Computed values

Q: What does RPBE give for interstitial F at the coincidence interface of B20 CoSi(001) with TiN(001) (0.77 nm² of interface per solute atom, surface cell ratio 4:9, relative rotation 0°, residual TiN strain -2.4% / -2.4%) (remark: not checked against measurements; an idealized interface, with no sites tried inside the TiN; the interface was relaxed in a higher electronic state)?
A: The lowest segregation energy relative to an interstitial site in bulk CoSi (negative = favored) is -4.41 eV.